Calculated properties

At the RPBE on r2SCAN geometries level, Zn on Ti's site in amorphous Ti42Si8N50 (mean over sites) (remark: not checked against measurements; a learned potential made the glass; other atoms move most in some hops; sites were chosen for an easy hop of the host's atom) shows a Q − Q_self for the vacancy hop, with Ti as the self-diffusing atom (barrier difference less binding) of -0.89 eV.

At the RPBE on r2SCAN geometries level, Zr on Ti's site in amorphous Ti42Si8N50 (mean over sites) (remark: not checked against measurements; a learned potential made the glass; other atoms move most in some hops; sites were chosen for an easy hop of the host's atom) shows a Q − Q_self for the vacancy hop, with Ti as the self-diffusing atom (barrier difference less binding) of -0.23 eV.